strained cells' stresses (r2SCAN+rVV10) predicts that Rb<sub>3</sub>Ag<sub>3</sub>P<sub>2</sub> (space group R-3m) has a longitudinal modulus, as AMSET was given it of 44 GPa.